First-principles data

C7GeSi8 (Pmm2, orthorhombic), neutral Si vacancy (site 4 of 6), 32 atoms per supercell by HISS -> mean density of states in a window of roughly ±0.4 eV centred on EF 0.086 states/eV per atom
Te2Zr (P6_3mc, hexagonal) by HSE06+D3(BJ) -> mean density of states in a window of roughly ±0.2 eV centred on EF 0.170 states/eV per atom
H6Mg2Ru (Fm-3m, cubic), (1 1 1)-oriented surface, 7.6-Å-thick slab by DFT (r2SCAN) -> electron affinity (EA) 2.0 eV
Ir2PdNi (R-3m), (11-20) surface, 4.0 Å film by vdW-DF-cx -> work function 4.5 eV
Al2Y3Zn (P4/mmm, tetragonal), substitutional Ni impurity at the Al site, 1-in-8 replacement by hybrid DFT (HSE06) (remark: doubtful: it includes the strain energy of another functional's geometry) -> substitution energy E_sub 0.5 eV
Pt2SSe7Zr2 (P3m1, trigonal), substitutional Sb impurity at the Se site (site 3 of 7), 1-in-21 replacement by r2SCAN+D3(BJ) -> mean density of states in a window of roughly ±0.4 eV centred on EF 0.205 states/eV per atom
InGa3Te2Se2 (Cm), sheet, 1 layer by DFT (r2SCAN) (remark: doubtful) -> ionization potential 5.5 eV
Mg8PdAu2 (Immm) by hybrid DFT (HSE06) -> calculated band gap 0.0 eV